First-principles data

1. AlTaW₄ (space group Cmmm): HSE06 density of states within about 0.2 eV of the Fermi energy 0.462 states/eV per atom, Hill shear modulus 112.0 GPa, Young's modulus (Voigt–Reuss–Hill average) 292.7 GPa, Poisson's ratio (Hill) 0.307, polycrystalline P-wave velocity 4.978 km s⁻¹, polycrystalline transverse sound velocity 2.627 km s⁻¹